crystal & space group & system & theory & residual (zero-temperature) resistivity [μΩ cm] & specific residual resistivity of the defects ρ$_0$/c [μΩ cm per % of sites] \\
\hline
cubic ruthenium aluminide (RuAl) & Pm$\bar{3}$m & Si randomly substituted for Al, mean over directions with stationary atoms, defect-to-lattice-site ratio 6.1:100, or 12% of the aluminum positions & LDA + Kubo-Greenwood on PBEsol geometries & 2.8 & 0.46 \\